Computed values

Within PBE+D3(BJ), N_Se (3-fold site) in laitakarite (Bi4Se3) (1 of 12 replaced) is found to have a ΔE_sub of 2.46 eV.
Au_Pb (site 1 of 2) in Pb4SnSe5 (lead tin selenide) in C2/m (1 of 12 replaced) was studied in r2SCAN+SOC (remark: doubtful: it includes the strain energy of another functional's geometry), where its ΔE_sub equals 1.80 eV.
Cd_Al in ScAlSe3 (scandium aluminum selenide) in P3m1 (1 of 7 replaced) was studied in rev-vdW-DF2 (remark: doubtful), where its ΔE_sub equals 1.01 eV.
Au_Pd in SrPd2Ge2 (strontium palladium germanide) in I4/mmm (1 of 10 replaced) was studied in r2SCAN meta-GGA, where its ΔE_sub equals 0.56 eV.
Cd_Ga (site 3 of 3) in Ga3AlAs2P2 in P1 (1 of 12 replaced) was studied in r2SCAN meta-GGA, where its ΔE_sub equals 1.53 eV.
Within SCAN, Sn_P in cristobalite-type BPO4 in I-4 (1 of 5 replaced) (remark: doubtful: it includes the strain energy of another functional's geometry) is found to have a ΔE_sub of 6.69 eV.
Within revPBE+D3(BJ), Br_Se in Cu4OSe in P-43m (1 of 4 replaced) (remark: doubtful: it includes the strain energy of another functional's geometry) is found to have a ΔE_sub of 1.50 eV.
Within PET-OMat-S (machine-learned potential), Pb_Mg in MgAl4 intermetallic in P-1 (1 of 7 replaced) is found to have a ΔE_sub of 0.93 eV.